DFT results

ωB97M-V/SMD//B3LYP-D4 predicts that TS2 of Ga–As bond oxidation by H2O2(aq), Ga(OH)2(H2O)–AsH2 model cluster of GaAs (3 further explicit waters, etchant at 1 mol/L, multistep oxidation; at this point: Ga-O forms, As-O forms, Ga-As breaks and O-O breaks) (remark: probably too high, as this functional overestimates saddles with a long O-O bond) has a Ga-As Wiberg bond order (bond to the leaving group) of 0.78, an intrinsic atomic orbital charge on the central Ga of 1.12 e and an intrinsic atomic orbital charge on the leaving As of -0.01 e.